Simulation summary

MACE-MPA-0 (machine-learned potential) gives WPt12 (Im-3) a K0 of 207 GPa.
PET-OMAD-S (machine-learned potential) gives Hf2Ta2C3 (C2/m) a K0 of 221 GPa.
SG4 gives RbAu3Se2 (P-3m1) a K0 of 13 GPa.
PET-OMat-S (machine-learned potential) predicts that Sc3In3TiSe8 (R-3m) has a K0 of 35 GPa.